{"compound": "NaHgPO4", "space_group": "Cmcm", "system": "(100) surface, ending in O over NaHgPO2", "method": "r2SCAN meta-GGA", "specific surface energy [J m-2]": 0.54}
{"compound": "SrCuAs", "space_group": "P63/mmc", "system": "(0001) surface, ending in half a plane of Sr over CuAs", "method": "r2SCAN meta-GGA", "remark": "The ionisation energy lies outside the usual range, so it may be wrong", "specific surface energy [J m-2]": 1.08}
{"compound": "orthorhombic Zr4N", "space_group": "Cmce", "system": "(001) surface plane, top layer a half layer of N, then Zr", "method": "r2SCAN meta-GGA", "specific surface energy [J m-2]": 2.05}
{"compound": "tetragonal AlGa4CuTe8", "space_group": "P-42m", "system": "(101) surface plane, top layer 2 Te, then 2 Ga", "method": "r2SCAN+rVV10", "specific surface energy [J m-2]": 0.53}
{"compound": "monoclinic Cu2SiS3", "system": "(010) surface plane, top layer S, then CuSiS", "method": "r2SCAN meta-GGA", "specific surface energy [J m-2]": 0.50}
{"compound": "PbFe2(AsO4)2(OH)2", "space_group": "C2/m", "system": "(20-1) surface, ending in half a plane of PbFe2 over 2 O", "method": "r2SCAN+U", "specific surface energy [J m-2]": 0.66}
{"compound": "C18H10Cl8CuF4N2S2", "space_group": "P-1", "system": "(01-1) surface, ending in H over Cl", "method": "r2SCAN+rVV10", "specific surface energy [J m-2]": 0.11}
{"compound": "Ti", "space_group": "Fmmm", "system": "(010) surface, ending in Ti over Ti", "method": "r2SCAN meta-GGA", "specific surface energy [J m-2]": 1.80, "measured": "Ti (phase not stated): mean surface energy 1.7 J/m² (high temperature, printed temperature unit doubtful)"}
{"compound": "monoclinic BaCuSe2O6", "space_group": "C2/c", "system": "(010) surface plane, top layer a half layer of O, then a half layer of O and 2 O", "method": "r2SCAN meta-GGA", "specific surface energy [J m-2]": 0.50}
{"compound": "MoCoP", "space_group": "Pnma", "system": "(100) surface, ending in Mo over Co", "method": "r2SCAN meta-GGA", "specific surface energy [J m-2]": 2.68}
{"compound": "TiRh4Zn2Al", "space_group": "P4/mmm", "system": "(001) surface, ending in half a plane of ZnAl over 2 Rh", "method": "r2SCAN meta-GGA", "specific surface energy [J m-2]": 2.55}
{"compound": "orthorhombic RhGdSi", "space_group": "Pnma", "system": "(001) surface plane, top layer a half layer of Si, then a half layer of Rh, a half layer of Rh, a half layer of Si and Gd", "method": "r2SCAN meta-GGA", "specific surface energy [J m-2]": 1.61}
{"compound": "orthorhombic ordered SbTe0.5Se2.5", "space_group": "Cmcm", "system": "(110) surface plane, top layer 2 Se, then Sb2Te", "method": "r2SCAN+rVV10", "specific surface energy [J m-2]": 0.23}
{"compound": "tetragonal Ga2Rh4MnMg", "space_group": "P4/mmm", "system": "(001) surface plane, top layer a half layer of MgGa, then 2 Rh", "method": "r2SCAN meta-GGA", "specific surface energy [J m-2]": 2.20}
{"compound": "orthorhombic barium nickel fluoride", "space_group": "Cmc2_1", "system": "(010) surface plane, top layer F, then F and Ba", "method": "r2SCAN+U", "specific surface energy [J m-2]": 0.36}
{"compound": "monoclinic K2NaCoC6N6", "space_group": "P2_1/c", "system": "(001) surface plane, top layer N, then K and C", "method": "r2SCAN meta-GGA", "specific surface energy [J m-2]": 0.24}
{"compound": "trigonal Ba2H3I", "space_group": "P-3m1", "system": "(0001) surface plane, top layer a half layer of I, then Ba", "method": "r2SCAN meta-GGA", "specific surface energy [J m-2]": 0.38}
{"compound": "triclinic W2CuNdO8", "space_group": "P-1", "system": "(001) surface plane, top layer a half layer of Cu, then O", "method": "r2SCAN meta-GGA", "specific surface energy [J m-2]": 0.61}
{"compound": "orthorhombic Ba6Ge5N2", "space_group": "Pmmn", "system": "(011) surface plane, top layer a half layer of Ba, then Ge", "method": "r2SCAN meta-GGA", "specific surface energy [J m-2]": 0.73}
{"compound": "trigonal Hf3Sc2N4", "space_group": "P-3m1", "system": "(10-13) surface plane, top layer HfN, then ScN", "method": "r2SCAN meta-GGA", "specific surface energy [J m-2]": 1.59}
{"compound": "hexagonal Be5Zr", "space_group": "P6/mmm", "system": "(10-11) surface plane, top layer a half layer of Be, then Be and ZrBe2", "method": "r2SCAN meta-GGA", "specific surface energy [J m-2]": 2.86}
{"compound": "BaLaAuTe3", "space_group": "Cmcm", "system": "(010) surface, ending in Ba over 2 Te", "method": "r2SCAN+rVV10", "specific surface energy [J m-2]": 0.52}
{"compound": "rhombohedral SrHf4As6O24", "space_group": "R-3", "system": "(0001) surface plane, top layer Hf, then 3 O", "method": "r2SCAN meta-GGA", "specific surface energy [J m-2]": 1.03}
{"compound": "Ba3Lu2O7", "space_group": "I4/mmm", "system": "(001) surface, ending in O over Ba", "method": "r2SCAN meta-GGA", "specific surface energy [J m-2]": 0.54}
{"compound": "orthorhombic chromium tetraboride", "space_group": "Immm", "system": "(001) surface plane, top layer 2 B, then Cr", "method": "r2SCAN meta-GGA", "specific surface energy [J m-2]": 4.37}
{"compound": "tetragonal AlZn2Ni5", "space_group": "I4/mmm", "system": "(001) surface plane, top layer a half layer of Zn, then 2 Ni", "method": "r2SCAN meta-GGA", "specific surface energy [J m-2]": 2.09}
{"compound": "monoclinic lithium hexahydroxostannate", "space_group": "P2_1/c", "system": "(001) surface plane, top layer H, then O", "method": "r2SCAN meta-GGA", "specific surface energy [J m-2]": 0.45}
{"compound": "B19 Mg0.5Cd0.5", "system": "(001) surface plane, top layer Cd, then Mg", "method": "r2SCAN meta-GGA", "specific surface energy [J m-2]": 0.64}
{"compound": "monoclinic ThCu2Ba2S5", "space_group": "C2/m", "system": "(100) surface plane, top layer Ba, then S", "method": "r2SCAN meta-GGA", "specific surface energy [J m-2]": 0.53}
{"compound": "Na3LiP2O7", "space_group": "C2221", "system": "(110) surface, ending in Na over O (out of LiO), Li (out of LiO), O and NaPO", "method": "r2SCAN meta-GGA", "specific surface energy [J m-2]": 0.61}
{"compound": "FeB-type PtY", "system": "(100) surface plane, top layer Y, then Pt", "method": "r2SCAN meta-GGA", "specific surface energy [J m-2]": 1.44}
{"compound": "monoclinic WTi", "space_group": "P2_1/m", "system": "(10-1) surface plane, top layer Ti2W, then TiW2", "method": "r2SCAN meta-GGA", "specific surface energy [J m-2]": 2.62}